Simulation summary

silicon, substitutional Cu impurity (Cu_{Si}), charge +1, spin 1, about C3v symmetry, nucleus: Cu with 4 Si at 2.35 to 2.42 Å, part of the defect and with the most spin
functional: PBEsol on HSE06 geometries
remark: the ground state is unsure
N↑ − N↓ in the atom's Voronoi cell: 0.284 electrons

β-silicon nitride, P-on-Si substitution (P_{Si}), charge -2, spin 1/2, about C1 symmetry, nucleus: Si with 4 N at 1.72 to 1.75 Å, 2.59 Å from the atom with the most spin
functional: r²SCAN on HSE06 geometries
remark: this charge is never the stable one
N↑ − N↓ in the atom's Voronoi cell: 0.042 electrons

4H-silicon carbide, Si vacancy (V_{Si}), 4H polytype, charge -1, spin 3/2, on the hexagonal site of Si, about C3v symmetry, nucleus: Si with 4 C at 1.84 to 1.90 Å, 1.84 Å from the atom with the most spin, mean of 3 alike
functional: r²SCAN on HSE06 geometries
N↑ − N↓ in the atom's Voronoi cell: 0.005 electrons

monoclinic hafnia (P21/c, monoclinic), O vacancy neighboring a Sn-on-Hf substitution (V_{O}–Sn_{Hf}), charge -1, spin 1/2, on the O site with 3 Hf at a mean 2.08 Å, about C1 symmetry, nucleus: Sn with 3 O at 2.12 to 2.44 Å, part of the defect and with the most spin
functional: DD-PBE0 on HSE06 geometries
N↑ − N↓ in the atom's Voronoi cell: 0.377 electrons

sinoite (disilicon dinitride oxide), O vacancy neighboring N on the O site (V_{O}–N_{O}), charge 0, spin 1/2, about Cs symmetry, nucleus: Si with 3 N at 1.75 to 1.77 Å, 3.02 Å from the atom with the most spin, mean of 2 alike
functional: DD-PBE0 on HSE06 geometries
N↑ − N↓ in the atom's Voronoi cell: -0.002 electrons

α-quartz silicon dioxide (P3221, trigonal), N-on-O substitution neighboring an As-on-Si substitution (N_{O}–As_{Si}), charge -1, spin 1/2, about C1 symmetry, nucleus: Si with 4 O at 1.60 to 1.63 Å, 3.08 Å from the atom with the most spin
functional: hybrid DFT (HSE06)
remark: this charge is never the stable one
N↑ − N↓ in the atom's Voronoi cell: 0.002 electrons
site-projected net spin of s character (PAW sphere): -0.001 electrons
p-projected spin magnetization within the atom's PAW sphere: -0.001 electrons
d-projected spin magnetization within the atom's PAW sphere: 0.002 electrons